{"compound": "SnSSe", "space_group": "P3m1", "system": "P3m1 order with 10% unlike pairs", "method": "rev-vdW-DF2", "configurational energy relative to the ordered P3m1 structure containing 40% unlike pairs [meV per atom]": -1.525}
{"compound": "Cd4S2SeTe", "space_group": "P3m1", "system": "10% unlike-species pairs, P3m1 ordering", "method": "Stillinger-Weber (force field)", "configurational energy relative to the ordered P3m1 structure containing 40% unlike pairs [meV per atom]": -0.272}